DFT results

Within hybrid DFT (HSE06), huntite-type LaFe$_3$(BO$_3$)$_4$ is found to have an ion-clamped dielectric constant of 3.90, a n of 1.97, a birefringence of 0.087, a sub-gap reflectivity R of 0.107 and a high-frequency polarizability α$_∞$ of 24.2 Å³ per formula unit. Within DFT (r2SCAN), Zn$_3$GaB$_6$PO$_{12}$ (R3m) is found to have an ion-clamped dielectric constant of 3.49, a lattice contribution to the permittivity ε$_{latt}$ of 4.28, a n of 1.87, a birefringence of 0.017, a sub-gap reflectivity R of 0.092 and a high-frequency polarizability α$_∞$ of 24.0 Å³ per formula unit. Experiment gives Al2SiO5 (Pnnm) a refractive index of 1.64 (andalusite, approximate average index) and a size of the birefringence of 0.01 (andalusite, single crystal, at 589 nm). Within DFT (r2SCAN), Al2SiO5 (Pnnm) is found to have an ion-clamped dielectric constant of 2.66, a lattice contribution to the permittivity ε$_{latt}$ of 4.34, a n of 1.63, a birefringence of 0.014, a sub-gap reflectivity R of 0.058 and a high-frequency polarizability α$_∞$ of 7.27 Å³ per formula unit. CdGa$_4$Sb$_4$S (R3m) was studied in r2SCAN and r2SCAN+rVV10, where its ion-clamped dielectric constant equals 12.7, its lattice contribution to the permittivity ε$_{latt}$ equals 2.12, its n equals 3.56, its birefringence equals 0.214, its sub-gap reflectivity R equals 0.316 and its high-frequency polarizability α$_∞$ equals 52.9 Å³ per formula unit. Ag2HgI4 (I-4) was studied in r2SCAN and r2SCAN+rVV10, where its ion-clamped dielectric constant equals 5.24, its lattice contribution to the permittivity ε$_{latt}$ equals 3.58, its n equals 2.29, its birefringence equals 0.007, its sub-gap reflectivity R equals 0.154 and its high-frequency polarizability α$_∞$ equals 35.6 Å³ per formula unit. Within DFT (r2SCAN), BaMo2O4(PO4)2 (P21/c) is found to have an ion-clamped dielectric constant of 3.40, a lattice contribution to the permittivity ε$_{latt}$ of 7.90, a n of 1.84, a birefringence of 0.133, a sub-gap reflectivity R of 0.088 and a high-frequency polarizability α$_∞$ of 24.4 Å³ per formula unit. Within hybrid DFT (HSE06), Bi$_4$GeS$_7$ (Cm) is found to have an ion-clamped dielectric constant of 13.2, a n of 3.63, a birefringence of 0.665, a sub-gap reflectivity R of 0.323 and a high-frequency polarizability α$_∞$ of 56.7 Å³ per formula unit. Within hybrid DFT (HSE06), NiGeSe$_3$ (C2/m) is found to have an ion-clamped dielectric constant of 7.94, a n of 2.82, a birefringence of 0.503, a sub-gap reflectivity R of 0.227 and a high-frequency polarizability α$_∞$ of 19.4 Å³ per formula unit. Within r2SCAN+U and PBEsol+U, CoSn2O5 (Cmcm) is found to have an ion-clamped dielectric constant of 4.46, a lattice contribution to the permittivity ε$_{latt}$ of 5.71, a n of 2.11, a birefringence of 0.093, a sub-gap reflectivity R of 0.128 and a high-frequency polarizability α$_∞$ of 13.4 Å³ per formula unit. Within hybrid DFT (HSE06), MgZn$_3$S$_4$ (P$\bar{4}$3m) is found to have an ion-clamped dielectric constant of 4.76, a n of 2.18, a birefringence of 0.000, a sub-gap reflectivity R of 0.138 and a high-frequency polarizability α$_∞$ of 21.6 Å³ per formula unit. CH$_2$CoO$_3$ (R$\bar{3}$) was studied in hybrid DFT (HSE06), where its ion-clamped dielectric constant equals 2.53, its n equals 1.59, its birefringence equals 0.037, its sub-gap reflectivity R equals 0.052 and its high-frequency polarizability α$_∞$ equals 5.99 Å³ per formula unit. Ba(IO$_3$)$_2$ (C2/c) was studied in hybrid DFT (HSE06), where its ion-clamped dielectric constant equals 3.12, its n equals 1.77, its birefringence equals 0.153, its sub-gap reflectivity R equals 0.077 and its high-frequency polarizability α$_∞$ equals 16.6 Å³ per formula unit.